First-principles data

| Compound | Space group | Theory | Remark | Result |
|---|---|---|---|---|
| Cd<sub>5</sub>MgAs<sub>2</sub>Cl<sub>6</sub> | P-3m1 | r2SCAN+rVV10 | - | net magnetic moment 0.00 μB/atom |
| kermesite (Sb2OS2) | P-1 | HSE06 | - | calculated band gap 1.96 eV |
| Al<sub>2</sub>PtLa(010) surface | Cmcm | RPBE | - | adsorption energy of N by RPBE -1.71 eV |
| RuTeS | P2<sub>1</sub>3 | r2SCAN+rVV10 | - | net magnetic moment 0.00 μB/atom |
| H<sub>3</sub>CO–Si–Si–CH<sub>3</sub> surface dimer under +1% strain | - | VASP (PBE, half hole) | - | Si 2p shift of the right atom 0.31 eV |
| CH3\|Si6\|CN at −3% strain with 20×10¹² electrons per cm² | - | Our DFT code (LDA, rigid bands) | - | Stark shift of the gap -69 meV; gate voltage 3.06 V; capacitance-equivalent thickness 1.77 nm |
| CoTcSc<sub>2</sub> | Fm-3m | r2SCAN | - | formation energy -0.14 eV/atom |
| antiperovskite InLa<sub>3</sub>C(110) surface | - | PBE | perhaps lowered by a distortion | surface energy 0.75 J/m2 |
| Au<sub>3</sub>Pd layer on the (0001) face of osmium held at 0 °C | - | VASP (RPBE) | - | d-band centre -3.50 eV; lowest exchange energy with the second layer 1.57 eV; CO adsorption energy -0.612 eV; M-CO stretch of atop CO 377 cm⁻¹; CO coverage 0.028 ML |
| half-Heusler RhHfSb | F-43m | HSE06 | - | calculated band gap 1.49 eV |
| SiO<sub>5</sub>S | C2/c | r2SCAN | - | volume 10.1 Å³/atom |
| InNi<sub>2</sub>Sc<sub>2</sub> | P4/mbm | PBE | - | formation energy -0.53 eV/atom |